DFT results

According to r²SCAN, Zr2Ti2VN5 (Imm2) has a density of states N(E) averaged over approximately EF ± 0.4 eV of 0.420 states/eV per atom, a spin polarisation of the electronic states near the Fermi level of 9.67 % and a largest single-site spin moment (m_max) of 1.403 μ_B.

At the PBEsol level, Li3Bi (P63/mmc, no. 194) shows a lattice constant a of 4.743 angstrom and a c-axis lattice parameter of 8.427 angstrom.